DFT-r2SCAN predicts that Ru2CeSiC in Cmcm has a dNN(Ru–C) of 1.87 angstrom, a dNN(Ru–Si) of 2.49 angstrom and a dNN(Ce–C) of 2.71 angstrom.
r2SCAN+rVV10 gives Ca4SbTe3 in Pm-3m a L* value of 47, a redness (a*) of -1, a b* value of -14 and a C* (CIELAB color) of 14.
r2SCAN+rVV10 shifted to the HSE06 gap gives PbCa3Se4 in Cmmm a n(0) of 2.54, an ε∞ of 6.46, a refractive index at 589 nm of 2.73, an optical anisotropy Δn in the long-wavelength limit of 0.018, a Δn(589 nm) of 0.029 and a constringence of 11.
DFT-r2SCAN gives AuSbOS in P21 a dNN(Sb–O) of 1.96 angstrom and a dNN(Au–S) of 2.29 angstrom.
r2SCAN+U+rVV10 gives Tl2MnGeBr6 in R-3 a Bader volume averaged over Tl sites of 32.8 Å3, a Bader volume averaged over Mn sites of 12.0 Å3, a Bader volume averaged over Ge sites of 16.9 Å3 and a Bader volume averaged over Br sites of 34.5 Å3.
DFT-HSE06 predicts that K3TeCl in P21/m has a computed Eg of 2.31 eV.
DFT-r2SCAN gives WCu2O5 in C2/m an elastic modulus c11 of 109 GPa, an elastic modulus c12 of 45.3 GPa, an elastic modulus c13 of 69.6 GPa, an elastic modulus c22 of 98.2 GPa, an elastic modulus c23 of 50.8 GPa and an elastic modulus c33 of 165 GPa.
DFT-r2SCAN gives Ga2Co2YB in P4/mmm an imaginary dielectric function ε2 (interband only) at 0.5 eV of 48, an imaginary dielectric function ε2 (interband only) at 0.75 eV of 39, an imaginary dielectric function ε2 (interband only) at 1 eV of 22, an imaginary dielectric function ε2 (interband only) at 1.25 eV of 18, an imaginary dielectric function ε2 (interband only) at 1.5 eV of 15 and an imaginary dielectric function ε2 (interband only) at 2 eV of 12.
DFT-r2SCAN gives Ga2AuIrBa in P4/mmm an imaginary dielectric function ε2 (interband only) at 3 eV of 13 and an imaginary dielectric function ε2 (interband only) at 5 eV of 8.5.
DFT-HSE06 gives Lu2CsF8 in Cmmm a magnitude of the largest F magnetic moment within atomic spheres of 0.47 μB.
r2SCAN+rVV10 gives ZnYCl5 in C2/c an E_above_hull of 38 meV/atom, a cohesive energy Ec of 3.92 eV/atom and a ρ of 2.97 g/cm3.
DFT-r2SCAN gives Ga2Pd2Sm in I4/mmm a bulk resistivity times mean free path along the axis where the product is largest of 11.9 ×10⁻¹⁶ Ω m².
DFT-r2SCAN gives Pd3MgAs2 in C2/m an atomic volume of 17.1 Å³/atom.
DFT-HSE06 gives YbAl2Si2O8 in P-3c1 a computed Eg of 2.34 eV.
DFT-r2SCAN predicts that Zr2S3 in P-31c has a R at λ = 450 nm of 23 %, a R at λ = 550 nm of 15 %, a R at λ = 633 nm of 36 % and a R at λ = 650 nm of 40 %.
DFT-r2SCAN predicts that Y2MnNi4Ge3 in P-4m2 has an electronic DOS at the Fermi energy of 0.61 per eV per atom.
DFT-r2SCAN gives Y2Ru5GeSi2 in P4/mbm a Bader volume averaged over Y sites of 13.5 Å3, a Bader volume averaged over Ru sites of 18.7 Å3, a Bader volume averaged over Ge sites of 15.2 Å3 and a Bader volume averaged over Si sites of 10.6 Å3.
r2SCAN+rVV10 gives ThS2Br2 in C2/m a Bader volume averaged over Th sites of 20.2 Å3, a Bader volume averaged over S sites of 29.9 Å3 and a Bader volume averaged over Br sites of 36.7 Å3.
r2SCAN+rVV10 gives C7H7N3O3 in Pmn21 a dNN(C–H) of 1.08 angstrom, a dNN(C–N) of 1.15 angstrom, a dNN(O–N) of 1.25 angstrom and a dNN(C–C) of 1.38 angstrom.
r2SCAN+rVV10 gives C15H12BrClN2O3 in Cc a magnitude of e²qQ/h at the Cl site of 70.8 MHz and a highest ν_NQR(Cl) of 35.4 MHz.
DFT-r2SCAN gives Zn7Cu2Ca3 in R-3m a Bader volume averaged over Ca sites of 14.2 Å3, a Bader volume averaged over Cu sites of 16.5 Å3 and a Bader volume averaged over Zn sites of 19.7 Å3.
DFT-r2SCAN gives RhSrTeO6 in P312 a me* in the ab plane of 6.1 mₑ and an electron effective mass me* along the c direction of 23 mₑ.
r2SCAN+rVV10 predicts that the 155Gd Mössbauer effect in AgGdPbTe3 in P21/m has a δ(Gd) relative to the SmPd3 source of 0.54 mm/s, a signed quadrupole coupling constant (QCC) of Gd of -1.52 mm/s, an EFG tensor eigenvalue Vzz for Gd of -3.45 ×10²¹ V/m² and an electric field gradient asymmetry η at the gadolinium nucleus of 0.64.
DFT-HSE06 predicts that IrYbBa2O6 in Fm-3m has a computed Eg of 0.81 eV.
DFT-r2SCAN gives MoTiP in P-62m (remark: metallic, and in good metals electrons carry most of the heat) a Pugh's ductility index (B/G) of 1.85, a longitudinal acoustic velocity of 7.46 km/s, a transverse wave speed cT of 4.18 km/s, a mean sound speed of 4.66 km/s, a Debye temperature θD of 571 K and a minimum lattice thermal conductivity κ_min of 1.5 W/(m·K).
DFT-r2SCAN predicts that Al5Mg3 in P63/mmc has a heat of formation of 0.07 eV/atom.
DFT-r2SCAN predicts that AlIr2NbSr in I-4m2 has an atomic volume of 20.1 Å³/atom.
DFT-r2SCAN predicts that Ga3Ni2Fe in P4/mmm has an average Bader charge of Fe of 0.08 e, an average Bader charge of Ni of -0.36 e and an average Bader charge of Ga of 0.21 e.
DFT-r2SCAN predicts that Ga3CoCe8 in P63mc has a d(log moment)/d(log volume) of 2.03 and a bulk modulus B of 36.6 GPa.
r2SCAN+U gives Co2AgLiF8 in Cmmm a CBM effective mass of 0.85 mₑ.
r2SCAN+rVV10 predicts that ReCsBr4 in Pbca has a heat of formation of -1.00 eV/atom. Experimentally, Cs2Re2Br8 (phase not stated) has a formation enthalpy of -1171 kJ/mol (from heat of oxidation in aqueous bromate, solution calorimetry).
DFT-r2SCAN predicts that Ca4SeS3 in P4/mmm has a pressure coefficient of the band gap dE_g/dP of -41.7 meV/GPa, a computed hydrostatic deformation potential of the gap (dE_g/dlnV) of 2.44 eV, a computed slope of the minimum direct gap vs. ln(V/V0) of 2.44 eV and a bulk modulus B of 58.6 GPa.